ordered Sc$_{0.5}$In$_{0.5}$N [P3m1] by SevenNet-0 (machine-learned potential) => shear modulus (Hill average) 43.26 GPa, Young's modulus (Hill average) 117.3 GPa, elastic constant C11 210.6 GPa, elastic constant C12 117.7 GPa, elastic constant C13 103.5 GPa, elastic constant C33 163.0 GPa
SnZrHfO6 [P3m1, trigonal] by PBE0 => theoretical smallest direct gap 5.279 eV
yttrium aluminum nitride YAlN$_{2}$ [P3m1] by SevenNet-l3i5+D3(BJ) (machine-learned potential) => bulk modulus 138 GPa
strontium lead titanium oxide SrPbTi$_{2}$O$_{6}$ [Pmm2], strained +4.5% in shear between [001] and [100] by DFT (r2SCAN) (remark: doubtful) => mean electron mass 0.80 m_e